At the DFT-r2SCAN level, the (0001) surface plane of 3R-RhAgO<sub>2</sub> (top layer Ag, then O) shows a vacuum work function of 5.0 eV.
According to DFT-r2SCAN, the (1 0 1) surface plane of MnSrAsF in P4/nmm (top layer Sr, then MnF) has an atom-projected moment m of the Mn atoms closest to the surface of 4.04 Bohr magnetons.
At the DFT-r2SCAN level, the (1 1 1) surface plane of wolframite-type TaGaO<sub>4</sub> (top layer O, then O and O) shows a shift of the outer O atoms toward the vacuum, relative to the slab midplane of -0.07 Å.
At the r2SCAN with HSE06 band edges level, Mg<sub>Sc</sub> in zircon VScO<sub>4</sub> (in the growth regime where the defect forms most readily) shows a formation energy E<sub>f</sub> of the defect with charge +1 for a Fermi level at the top of the valence band of 1.34 eV and a formation energy E<sub>f</sub> of the defect with charge -1 for a Fermi level at the top of the valence band of 3.15 eV.
At the DFT-r2SCAN level, the (0001) surface of SnTa3S6 in P63/mcm (ending in half a plane of Sn over 3 S) shows a directionally averaged tensile surface stress of -0.1 N/m.
According to r2SCAN with HSE06 band edges, Be<sub>B</sub> in alpha-Li<sub>3</sub>BO<sub>3</sub> (remark: further charges may be stable) has a luminescence band width at 300 K for capture of an electron by the defect with charge 0 of 0.87 eV.
According to DFT-r2SCAN, the (1 0 0) surface plane of monoclinic WY<sub>2</sub>O<sub>6</sub> (top layer half a plane of YO<sub>2</sub>, then O, from the bulk band edges) has an IP of 6.8 eV.
At the DFT-HSE06 level, the Hf<sub>Al</sub>-C<sub>N</sub> complex in aluminum nitride AlN shows a metastable E(+3/+2) - E<sub>VBM</sub> of 0.23 eV and a metastable E<sub>CBM</sub> - E(+3/+2) of 5.37 eV.
At the r2SCAN with HSE06 band edges level, Si<sub>Cu</sub> in Cu<sub>2</sub>SiSe<sub>3</sub> in Cc (4a site at x = 0.01, y = 0.25, z = 0.5, growth conditions giving the lowest defect formation energy) (remark: further charges may be stable) shows a formation energy E<sub>f</sub> of the defect with charge +3 for a Fermi level at the top of the valence band of 1.63 eV, a formation energy E<sub>f</sub> of the defect with charge +2 for a Fermi level at the top of the valence band of 1.95 eV, a formation energy E<sub>f</sub> of the defect with charge +1 for a Fermi level at the top of the valence band of 2.10 eV, a formation energy E<sub>f</sub> of the defect with charge 0 for a Fermi level at the top of the valence band of 3.04 eV and a formation energy E<sub>f</sub> of the defect with charge -1 for a Fermi level at the top of the valence band of 3.84 eV.
At the DFT-r2SCAN level, the (100) surface of BaBi2F8 in C2/m (ending in 2 F over F, from the bulk band edges) shows a CBM depth below vacuum of 2.7 eV.
According to DFT-HSE06, Be<sub>In</sub> in bixbyite In<sub>2</sub>O<sub>3</sub> in Ia-3 (remark: the host may rearrange around Be_In(+1); shallow levels aren't counted) has a q<sub>max</sub> (most positive stable charge) of 1 e.
According to DFT-r2SCAN, the (10-11) surface plane of hafnium tantalum carbide Hf<sub>4</sub>TaC<sub>5</sub> in R-3m (top layer C, then Hf, C, Hf, C and Ta and, on the other side, top layer Hf, then C, Hf, C and Ta) has a mean surface energy γ of 3.81 J/m^2 and a tensile surface stress averaged over both faces and all in-plane directions of -0.2 N/m.
According to DFT-r2SCAN, the (0 0 1) surface plane of tetragonal CuMnAs in P4/nmm (top layer Mn, then As) has a vacuum work function of 3.4 eV.
At the DFT-r2SCAN level, the (1-13) surface of Nb3S5 in P1 (ending in 4 S (out of 5 S) over NbS5) shows a vacuum work function of 4.9 eV.
At the r2SCAN with HSE06 band edges level, Mg vacancy in Mg2C in Fm-3m (in the growth that favours it most) shows a formation energy with the Fermi level at midgap of 1.66 eV.
At the DFT-r2SCAN level, the (0 0 1) surface plane of Sr<sub>2</sub>AgAs<sub>2</sub>O<sub>8</sub> in C2/m (top layer O, then O and Sr, from the bulk band edges) shows a CBM depth below vacuum of 5.3 eV.
According to DFT-HSE06, the (100) surface of PrGaO3 in Pnma (ending in 2 O over Pr, from the bulk band edges) (remark: 4f levels left out) has an IP of 7.6 eV.
At the r2SCAN with HSE06 band edges level, Si<sub>Ga</sub> in gallium aluminum phosphide GaAl<sub>2</sub>P<sub>3</sub> in Cc (in the growth regime where the defect forms most readily) shows a formation energy E<sub>f</sub> of the defect with charge +1 for a Fermi level at the top of the valence band of -1.16 eV, a formation energy E<sub>f</sub> of the defect with charge 0 for a Fermi level at the top of the valence band of 1.08 eV and a formation energy E<sub>f</sub> of the defect with charge -1 for a Fermi level at the top of the valence band of 3.70 eV.
At the r2SCAN on a learned potential's paths level, O migration by the vacancy mechanism in Sc2InO in Cmcm (path: the easiest) shows a barrier height for migration of 2.48 eV.
At the DFT-HSE06 level, a chemically disordered alloy of InAlAs (In fraction 0.889) in F-43m shows a theoretical bandgap energy of 0.7 eV.
According to r2SCAN+rVV10, the nickel platinum oxide NiPt<sub>3</sub>O<sub>8</sub> in R-3m has an exfoliation energy of 25.5 meV/Å², a layer exfoliation energy (ΔE<sub>exf</sub>) of 68 meV atom⁻¹ and an interlayer binding energy for an energetically more favourable stacking of 27.5 meV/Å².
According to DFT-r2SCAN, a dilute Cr solute in V3Se4 in C2/m (remark: it replaces V) has a solution energy E<sub>sol</sub> at solute saturation of 0.15 eV, a volume change of 1.8 Å³ per solute atom and a magnetic moment of the solute atom of 2.8 Bohr magnetons.
According to DFT-HSE06, V<sub>C</sub> in Al<sub>4</sub>CO<sub>4</sub> in Cmc2<sub>1</sub> (remark: further charges may be stable) has an E(+2/+1) - E<sub>VBM</sub> of 2.37 eV, an E<sub>CBM</sub> - E(+2/+1) of 2.81 eV, an E(+1/0) - E<sub>VBM</sub> of 3.08 eV, a donor ionization energy (+1/0) of 2.11 eV, an acceptor ionization energy (0/-1) of 4.48 eV and an E<sub>CBM</sub> - E(0/-1) of 0.70 eV.
At the DFT-r2SCAN level, a chemically disordered alloy of CuAl<sub>0.5</sub>Sc<sub>0.5</sub>O<sub>2</sub> in R-3m shows a mean atomic volume of 11 Å³/atom.